Calculated properties

With HSE06 hybrid DFT, we obtain for Ti3S5Se [R3] a computed Eg of 0.49 eV.

Calculations on CAuClSe [Cmcm, no. 63] with HSE06+D3 yield a computed Eg of 2.98 eV.

With DFT-LDA, we obtain for IrCoNi2Al4 [Pmm2] a computed Eg of 0.00 eV.

With DFT (PBEsol), we obtain for Pt3Ta [Pm-3m, no. 221] (under biaxial strain of +1% in the (110) plane) a computed Eg of 0.00 eV.

Calculations on InCuBe2Te4 [I-42m, no. 121] with HSE06 hybrid DFT yield a computed Eg of 1.60 eV.

With HSE06 hybrid DFT, we obtain for CuCNSe [P63mc] (on the lattice of CuCNS) a computed Eg of 2.65 eV.

With HSE06@PBE, we obtain for an ultrathin sheet of SnS a computed Eg of 1.85 eV.

With r2SCAN+D3(BJ), we obtain for Mo3SSe5 [Cm, no. 8] (under biaxial strain of -0.75% in the (001) plane) a computed Eg of 0.93 eV.

Calculations on HfTiSiGe [P21/m] (+0.8% biaxial strain in the (001) plane) with TPSS yield a computed Eg of 0.00 eV.

Calculations on Rh2Mo [I4/mmm, no. 139] with r2SCAN meta-GGA yield a computed Eg of 0.00 eV. In the lab, Rh2Mo (ε, hexagonal, P63/mmc) shows a band gap of 0 eV (a metal, no gap).

With HSE06 hybrid DFT, we obtain for BaFe4O7 [P63/m] (+1.5% uniaxial strain along [1-100]) (remark: not the ground state) a computed Eg of 2.47 eV.

Calculations on W3VSe6Te2 [P-6m2, no. 187] with r2SCAN+D3(BJ)+SOC yield a computed Eg of 0.00 eV.